DFT results

According to HSE06 ΔSCF on r2SCAN+rVV10 geometries, an I atom (bonded to Ti; accepting an H bond from O; one of 3 alike) of intact adsorbed TiI4 on amorphous Al2O3 bearing 7.2 OH groups per square nanometer (surface coverage 0.90 nm⁻²) (remark: not checked against measurements; one small patch, and a learned potential made the glass; the surface is metastable, as it has a lower form; partly dissociated, with a bond stretched by over 18%; a bond of the surface opens) has a core-level I 3d5/2 binding-energy shift (relative to I bonded to Ti in gaseous titanium tetraiodide) of -2.27 eV.
At the DD-RSH-CAM level, interstitial H (H_i) in GaAl7N8 in Cm, monoclinic (alloy with an ordered atomic arrangement) (remark: a lower state may be missing; this method missed its lab check) shows a (+1/−1) transition level above the valence band of 3.79 eV and a (+1/−1) transition level below the conduction band of 2.20 eV.
According to RPBE on r2SCAN geometries, the midpoint of the slip by 1/2[1-11] on (110) in Mo in Im-3m (in a short supercell) (remark: not checked against measurements) has a generalized stacking fault energy of 1377 mJ/m².
At the HSE06-D3(BJ)//r2SCAN+rVV10 level, the reaction AsH3(g) → AsH2* + H* (dissociative adsorption) at the two atoms of one dimer (bare Si and bare Si) on clean Si0.5Ge0.5(001)-2×1, strained to the lattice of Si (−2.0%) (2.36 nm² cell) (remark: not checked against measurements; one random arrangement of the alloy) shows a reactant adsorption energy (negative if bound) of -1.27 eV and a reaction energy relative to the separated reactants of -2.50 eV.
At the DD-r2SCAN level, an As substitutional on Si (As_Si) in alpha-quartz silica (spin-polarized, total moment 0 μB at charge state +1 and 1 μB at charge state 0) (remark: one charge is never the lowest (negative U)) shows a (+1/0) donor level above the valence band of 6.29 eV and a (+1/0) donor level below the conduction band of 4.29 eV.
At the r²SCAN level, an O atom (bonded to 1 In and 2 Ga; 3.50 Å from the defect) at an O vacancy holding two H (charge +2; as one H on metal and a hydroxyl; the missing O was bonded to 2 In and 2 Ga; nearest metals Ga at 1.8 Å, Ga at 2.2 Å, In at 2.4 Å, In at 2.5 Å and Zn at 3.5 Å) in amorphous In-Ga-Zn oxide (In:Ga:Zn = 4:2:3) (remark: such values missed their lab check; a learned potential made the glass; the sign means little, as η is near 1) shows a ¹⁷O QCC (C_Q) of 4.24 MHz and an asymmetry ηQ of the quadrupole coupling tensor of 0.97.
At the r2SCAN+rVV10 level, a free-standing (001) slab of polar orthorhombic (Pca21) Hf0.5Zr0.5O2 with 6 cation layers (polar axis c, Hf and Zr in alternate planes, 1×2 cell, with 2 × (OH⁻ added on the positive face and H⁺ added on the negative face), doped with 1 Ge for Hf per 53 Å² cell, dopants in the middle layers) (remark: not checked against measurements) shows a solution energy (rutile GeO2 consumed, monoclinic HfO2 formed) of 0.800 eV per Ge.
According to PW6B95-D3(BJ)//ωB97X-D3(BJ), the gas-phase reaction CH3C(O)OH + Si(OCH3)(OSiH3)3 → Si(OH)(OSiH3)3 + CH3OC(CH3)O (second reactant: a molecular model of a methoxy group; surface modeled: silica) (remark: not checked against measurements) has an enthalpy barrier at 298 K with respect to the free reactants on the singlet potential energy surface of 235.4 kJ/mol.
According to ωB97M(2)//PBE0-D3(BJ), the gas-phase reaction GaMe2Et → GaHMe2 + C2H4 (remark: the same calculation in ωB97M-V missed its lab check) has a one-step enthalpy of the transition state relative to the reactants at 298 K of 150.2 kJ/mol.
According to ωB97M-V//r2SCAN+rVV10, the reaction N-H* + SiH3Me → N-SiH2Me* + H2 (SiH3Me = methylsilane) on a-Si3N4 with an areal density of 4.3 per nm² for NH2 and 4.3 per nm² for NH (A = 1.16 nm² per cell) (remark: r2SCAN+rVV10 missed its lab check on barriers; its edge-sharing tetrahedra may be unusually reactive; one patch of a glass that a learned potential made; the slab has a lower form) has a barrier height measured from the adsorbed state of 1.66 eV and a transition-state energy relative to the separated reactants of 1.19 eV.
At the LC-ωPBE-D3(BJ)/SMD//B3LYP-D4 with no outer waters level, the aqueous conversion of [Mn(C6H4O2)(H2O)4] (octahedral, sextet, ligand bound by 2 phenolic O) to [Mn(C6H5O2)(OH)(H2O)2] (trigonal bipyramidal, sextet, ligand bound by 1 phenolic O and 1 phenolic OH, protonated at coordinated phenolic O) (balanced by liquid water; ligand, in any protonation state: catecholate) (remark: not checked against measurements) shows a standard Gibbs energy change (ΔG°, 25 °C) of 12.3 kJ/mol.
At the r2SCAN+rVV10 on rev-vdW-DF2 geometries level, an ordered monolayer of the carboxylic acid C19H38O2 (R-COOH → RCOO* + ½ H2, R = octadecyl) on bare Cu(111) surface (areal density 3.64 nm⁻², 1-molecule supercell) (remark: not checked against measurements) shows a ΔE_rxn per molecule (vs uncoated surface + gas, negative if favourable) of -2.29 eV and a work function of the bare surface of 4.95 eV.